DFT results

We ran r2SCAN with independent particles and HSE06's gap, where absorption reaches 1 per μm on In8SiO14 [Pmc21, no. 26] and found that its threshold energy hν for an absorption coefficient of 1 per micron is 2.80 eV.

When X2-Dy2SiO5 (gap: HSE06, wavelength: 589, thickness: 500) is calculated with r2SCAN with independent particles and HSE06's gap, where absorption reaches 1 per μm, the threshold energy hν for an absorption coefficient of 1 per micron is 6.56 eV.

We ran r2SCAN+U with independent particles and r2SCAN+U's gap, where absorption reaches 1 per μm on VTaO4 [I41md, no. 109] (remark: by direct transitions alone, 0.11 eV above the indirect gap) and found that its threshold energy hν for an absorption coefficient of 1 per micron is 1.37 eV.

When Sb2AsS2 [C2/m] (gap: HSE06, wavelength: 589, thickness: 500) is calculated with r2SCAN+rVV10 with independent particles and HSE06's gap, where absorption reaches 1 per μm (remark: by direct transitions alone, 0.26 eV above the indirect gap), the threshold energy hν for an absorption coefficient of 1 per micron is 0.90 eV.

We ran r2SCAN with independent particles and HSE06's gap, where absorption reaches 1 per μm on 2H-WTe2 [P63/mmc] (remark: by direct transitions alone, 0.26 eV above the indirect gap) and found that its threshold energy hν for an absorption coefficient of 1 per micron is 1.41 eV.

When Sn3SrS4 [R3m, no. 160] (gap: HSE06, wavelength: 589, thickness: 500) is calculated with r2SCAN with independent particles and HSE06's gap, where absorption reaches 1 per μm, the threshold energy hν for an absorption coefficient of 1 per micron is 1.51 eV.

We ran r2SCAN with independent particles and HSE06's gap, where absorption reaches 1 per μm on wurtzite gallium mononitride and found that its threshold energy hν for an absorption coefficient of 1 per micron is 3.23 eV.

We ran an independent-particle absorption spectrum (r2SCAN+rVV10, shifted to HSE06's gap) on ordered Mg0.75Hg0.25Se [P-43m, no. 215] and found that its threshold energy hν for an absorption coefficient of 1 per micron is 2.35 eV, its long-wavelength birefringence in the independent-particle approximation is 0.000, its variation of the optical absorption onset with polarisation is 0.00 eV, its static refractive index in the independent-particle approximation is 2.30, its electronic contribution to the relative permittivity at the independent-particle level is 5.29 and its calculated optical absorption edge minus bandgap is 0.02 eV.

When Ca3SbBO3 [P63/mmc, no. 194] is calculated with r2SCAN with independent particles and HSE06's gap, where absorption reaches 1 per μm (remark: by direct transitions alone, 0.33 eV above the indirect gap), the threshold energy hν for an absorption coefficient of 1 per micron is 3.22 eV.

We ran r2SCAN+U with independent particles and r2SCAN+U's gap, where absorption reaches 1 per μm on Ni4MgO8 [R-3m, no. 166] (gap: own, wavelength: 589, thickness: 500) (remark: 0.75 eV above the gap) and found that its threshold energy hν for an absorption coefficient of 1 per micron is 1.53 eV.

We ran an independent-particle absorption spectrum (r2SCAN+rVV10, shifted to G0W0's gap) on SbAsTe3 [C2/m, no. 12] (remark: by direct transitions alone, 0.12 eV above the indirect gap) and found that its threshold energy hν for an absorption coefficient of 1 per micron is 0.54 eV.

We ran r2SCAN with independent particles and HSE06's gap, where absorption reaches 1 per μm on Rb3MgH5 [I4/mcm] (remark: by direct transitions alone, 0.12 eV above the indirect gap) and found that its threshold energy hν for an absorption coefficient of 1 per micron is 4.16 eV.

We ran r2SCAN+rVV10 with independent particles and HSE06's gap, where absorption reaches 1 per μm on ordered Sb2Se1.5S1.5 [P21/m, no. 11] (remark: by direct transitions alone, 0.15 eV above the indirect gap) and found that its threshold energy hν for an absorption coefficient of 1 per micron is 1.68 eV.

When Al8SiO14 [Pmc21, no. 26] is calculated with r2SCAN with independent particles and HSE06's gap, where absorption reaches 1 per μm (remark: 1.33 eV above the gap), the threshold energy hν for an absorption coefficient of 1 per micron is 6.45 eV.

We ran r2SCAN+rVV10 with independent particles and HSE06's gap, where absorption reaches 1 per μm on SnMgTl2Te4 [I-42m, no. 121] (remark: 0.70 eV above the gap) and found that its threshold energy hν for an absorption coefficient of 1 per micron is 1.65 eV.

We ran r2SCAN with independent particles and HSE06's gap, where absorption reaches 1 per μm on Bi2Si3O9 [P63/m, no. 176] (remark: 0.68 eV above the gap) and found that its threshold energy hν for an absorption coefficient of 1 per micron is 5.95 eV.

When MgHgTe2 [I-42d] is calculated with r2SCAN+rVV10 with independent particles and HSE06's gap, where absorption reaches 1 per μm, the threshold energy hν for an absorption coefficient of 1 per micron is 1.67 eV.

When FeMnO3 [Ibca, no. 73] (gap: own, wavelength: 614, thickness: 200) is calculated with r2SCAN+U with independent particles and r2SCAN+U's gap, where absorption reaches 1 per μm (remark: 0.34 eV above the gap), the threshold energy hν for an absorption coefficient of 1 per micron is 1.67 eV.

When Ba2Mg3H10 [C2/m] is calculated with r2SCAN with independent particles and HSE06's gap, where absorption reaches 1 per μm (remark: by direct transitions alone, 0.47 eV above the indirect gap), the threshold energy hν for an absorption coefficient of 1 per micron is 4.49 eV.

We ran r2SCAN with independent particles and HSE06's gap, where absorption reaches 1 per μm on CuHgInTe3 [C2221] and found that its threshold energy hν for an absorption coefficient of 1 per micron is 0.86 eV.

We ran r2SCAN+rVV10 with independent particles and HSE06's gap, where absorption reaches 1 per μm on KCuZnTe2 [I-4m2] (remark: by direct transitions alone, 0.47 eV above the indirect gap) and found that its threshold energy hν for an absorption coefficient of 1 per micron is 2.43 eV.

We ran r2SCAN with independent particles and HSE06's gap, where absorption reaches 1 per μm on stannite GaZn2CuSe4 and found that its threshold energy hν for an absorption coefficient of 1 per micron is 1.88 eV.

When MoMg3O6 [R-3, no. 148] is calculated with an independent-particle absorption spectrum (r2SCAN, shifted to HSE06's gap) (remark: by direct transitions alone, 0.12 eV above the indirect gap), the threshold energy hν for an absorption coefficient of 1 per micron is 3.94 eV.

We ran an independent-particle absorption spectrum (r2SCAN+rVV10, shifted to G0W0's gap) on ZnCd2MgSe4 [I-4, no. 82] and found that its threshold energy hν for an absorption coefficient of 1 per micron is 2.61 eV, its long-wavelength birefringence in the independent-particle approximation is 0.014, its variation of the optical absorption onset with polarisation is 0.02 eV, its static refractive index in the independent-particle approximation is 2.32, its electronic contribution to the relative permittivity at the independent-particle level is 5.36 and its calculated optical absorption edge minus bandgap is 0.03 eV.